Computed values

aminated monoclinic HfO2(001) with 3.8 × 10¹⁴ cm⁻² bridging NH2 and 3.8 × 10¹⁴ cm⁻² bridging OH, surface Hf atom (bonded to 5 O and N, and to F of the adsorbate; 1.2 Å below the adsorbate-free surface's top heavy atom) beside intact adsorbed MoF6, θ = 0.95 nm⁻² / PBEsol ΔSCF on r2SCAN+rVV10 geometries (remark: its lab check passed, but had no case like this; the surface is metastable, as it has a lower form; its calibration, in a metal, may not carry over; at best metastable, as a reacted form is lower; less sure for a transition metal in a compound) / Hf 4f7/2 core-level binding energy (CLBE, from the surface's pre-adsorption vacuum level, aligned to one measured peak): 20.29 eV